Calculated properties

Within DFT-HSE06, a (110) film of AlAs (about 8 Å thick, with P for the outermost As) is found to have an ionization potential (IP) of 6.01 eV.

Within revPBE, the CsCl-type RuTi(110) surface (6.5 Å thick film) is found to have an E$_{vac}$ − E$_{F}$ of 4.43 eV.

Within DFT-PBE, the trigonal NbGeCSi(11-20) surface (space group P3m1) (5.5 Å thick film) is found to have a γ$_{surf}$ of 1.16 J m⁻².

the tetragonal Sr$_{2}$SnBiP$_{2}$(110) surface (space group P4mm) (12.6 Å thick film) was studied in DFT-r2SCAN, where its γ$_{surf}$ equals 0.40 J m⁻².